Calculations on orthorhombic InAl₂P₃ [#36] (-0.75% equibiaxial strain in (001)) with PBE (remark: doubtful) yield a conduction-band effective mass of 0.34 m_0.